First-principles data

Fe2SbO6 (P42nm) / a learned potential / height above the crystal of the lowest other structure that a search finds, as a learned potential alone relaxes both -6 meV per atom